DFT results

crystal & case & functional & remark & result \\
\hline
reaction Ru(cymene)(chd)* → Ru(cyclo[CH2CHCHCHCHCH])(cymene)* + H* on Ru(0001) & chd: 1,3-cyclohexadiene, cymene: p-cymene & optB88-vdW//rev-vdW-DF2 & this method puts whole depositions too far uphill & ΔE_rxn (species adsorbed separately) -2.28 eV \\
surface decomposition of WO2Cl2* to WOCl2* + O* on the Si termination of tetragonal-phase WSi2(112) & - & r2SCAN+rVV10//rev-vdW-DF2 & this method puts whole depositions too far uphill; the surface itself rearranges & ΔE_rxn (species adsorbed separately) -0.05 eV \\
the reaction NH3* + F* → NH2* + HF* on Ir(211) & - & rev-vdW-DF2 & not checked against measurements & ΔE_rxn (species adsorbed separately) 0.24 eV \\
MgSiO3 glass & reaction Mg-O + H2O → Mg-OH + H-O of one molecule with one Mg-O bond, mean over 3 typical bonds & r2SCAN on r2SCAN+rVV10 geometries & the same calculation in r2SCAN+rVV10 missed its lab check on reaction energies; a learned potential made the glass; the search is unsure in glasses with a metal; many such bonds gave no path; at some sites the attacked bond doesn't fully break; at some sites the product is barely a minimum & reaction energy ΔE referenced to the isolated molecule and the bare glass, negative if favorable 0.70 eV \\
surface dissociation step CH3CHCHC* + * → CH3CCHC* + H* on Co/Si-terminated CoSi(100) & - & r2SCAN+rVV10//rev-vdW-DF2 & not checked against measurements; the slab's lower magnetic state isn't used & ΔE_rxn (species adsorbed separately) 0.16 eV \\
β-Si3N4(0001) with 6.0 NH2 and 6.0 NH per nm² & etch step (*N)SiF3 + NH3(g) → *NH + SiF3(NH2)(g) (NH3 breaking the last Si-N back bond; once the site has reacted with 2 HF), 1.50 nm² cell & RPBE//r2SCAN+rVV10 & not checked against measurements; the by-product is still bonded & energy of the adsorbed products relative to the separated reactants, before desorption 0.08 eV; desorption energy of the gaseous reaction product -0.47 eV \\
the reaction BH3* + Cl* → BH2* + HCl* on Ni(111) & - & rev-vdW-DF2 & not checked against measurements & ΔE_rxn (species adsorbed separately) 1.62 eV \\
reaction tmm* → CH2C(CH)CH2* + H* on Mo/N-terminated β-Mo2N(001) & tmm: trimethylenemethane & optB88-vdW//rev-vdW-DF2 & not checked against measurements; the program warned about an electronic state & ΔE_rxn (species adsorbed separately) 0.08 eV \\